Compound; Space group; experiment; Method; Remark; Result
Sc2RuNi; P4/mmm, tetragonal; -; vdW-DF3-opt1; -; density of states N(E) averaged over approximately E_F ± 0.2 eV 0.419 states/eV per atom
K2CdSnS4; I-4, tetragonal; -; GGA-PBEsol; doubtful: the cell is unstable against strain in DFT; "C11 58.12 GPa; C12 21.68 GPa; C13 19.27 GPa; C33 19.34 GPa; C44 9.94 GPa"
CdSc2S4; P-42m, tetragonal; CdSc2S4 (spinel, Fd-3m): band gap = 2.3 eV; HSE03; -; "computed direct gap E_g,dir 3.243 eV; hole effective mass (harmonic mean over directions) 1.615 m0"
InGa2BP4; Pm; -; HISS; -; mean atomic volume 18.9 Å³ per atom